First-principles data

Q: What does r²SCAN give for Nb-site Sc in YNbSi [#129] (1-in-8 replacement)?
A: The unit cell dimension a is 4.046 Å, the unit-cell parameter c is 7.723 Å, the mean dopant–neighbour distance over the 8 closest atoms is 2.858 Å and the atomic volume change ΔΩ/Ω$_0$ is 1.079 %.

Q: What does r²SCAN+rVV10 give for Ba$_7$Tl$_{13}$ZnS$_{14}$ [#146]?
A: The unit cell dimension a is 11.64 Å and the unit-cell parameter c is 27.01 Å.

Q: What does PBEsol give for BaScB2O6 [R-3]?
A: The unit cell dimension a is 5.164 Å and the unit-cell parameter c is 16.75 Å.

Q: What does HSE06 give for N-site F in pyrite-type GeN$_2$ (x_F = 12.5%)?
A: The unit cell dimension a is 4.718 Å, the average distance from the impurity site to its closest neighbour is 2.072 Å and the atomic volume change ΔΩ/Ω$_0$ is 3.964 %.